First-principles data

| formula | symmetry | system | functional | remark | ⁵⁵Mn Fermi contact parameter [MHz] | axial hyperfine constant b(⁵⁵Mn) (A∥ = A_iso + 2b) [MHz] |
|---|---|---|---|---|---|---|
| cubic Y2O3 | Ia-3 | Mn on Y's site, charge -1, spin 5/2, on the Y site with 6 O at a mean 2.28 Å, about S6 symmetry, nucleus: Mn with 6 O at 2.30 Å, part of the defect and with the most spin | DD-PBE0 on HSE06 geometries | transition-metal guests' couplings missed their lab check; the orbital term is left out, and may be large | -162 | -1.60 |
| wurtzite gallium nitride | P6_3mc, #186 | missing N atom next to a Mn-for-Ga substitution, charge +3, spin 2, about Cs symmetry, nucleus: Mn with 3 N at 1.88 to 1.91 Å, part of the defect and with the most spin | r²SCAN on HSE06 geometries | transition-metal guests' couplings missed their lab check; the orbital term is left out, and may be large | 107 | 16.7 |